* VSe [P63/mmc]: DFT-LDA (remark: not the ground state) magnetic moment per atom 1.02 μB/atom
* Cs6Cr2O5 [Cm, #8], uniaxial strain ∥ [100]: +1%: WC magnetic moment per atom 0.32 μB/atom
* CdMnTe2 [P-3m1, #164]: DFT (PBE) (remark: not the ground state) magnetic moment per atom 1.22 μB/atom
* TiCo [Pm-3m, #221]: revTPSS (remark: doubtful) magnetic moment per atom 0.44 μB/atom